Compound & Space group & Functional & Density of states within about 0.2 eV of the Fermi level [states/eV per atom] \\
\hline
NbSi₆W₂ & C2/m & r²SCAN & 0.240 \\